Computed values

HfNbCAs (P-3m1) by r2SCAN -> PDOS(EF) of hafnium 5d orbitals per eV per atom of Hf 0.28, PDOS(EF) of niobium 4d orbitals per eV per atom of Nb 0.23, PDOS(EF) of carbon 2p orbitals per eV per atom of C 0.036, PDOS(EF) of arsenic 4s orbitals per eV per atom of As 0.006, PDOS(EF) of arsenic 4p orbitals per eV per atom of As 0.092
CaIrZn (C2/m) by r2SCAN -> average interband ε₂ between 800 and 2500 nm 24